Simulation summary

triclinic Na8Mo2N4SO3 (space group No. 1) / PET-MAD-S 1.6 (machine-learned potential) / bulk modulus B_0 41 GPa
tetragonal barium strontium calcium oxide (Ba2SrCaO4) (space group No. 123) / DFT-LDA / bulk modulus B_0 95 GPa
KBaBi (space group P63/mmc) / PET-MAD-S 1.6 (machine-learned potential) / bulk modulus B_0 21 GPa
monoclinic SrCaCo4Ga3B (space group No. 5) / MACE-MPA-0 (machine-learned potential) / bulk modulus B_0 75 GPa
tetragonal Hf-Ir-Cu compound Hf4Ir3Cu (space group No. 139) / MACE-MPA-0 (machine-learned potential) / bulk modulus B_0 161 GPa
hexagonal zirconium aluminum phosphide (Zr6Al2P) (space group No. 189) / HSE06 hybrid DFT / bulk modulus B_0 124 GPa
tetragonal yttrium vanadium germanide (YVGe) (space group No. 129) / GGA-PBEsol / bulk modulus B_0 104 GPa
Ca2HfO4 (space group Pbam) / r2SCAN meta-GGA / bulk modulus B_0 138 GPa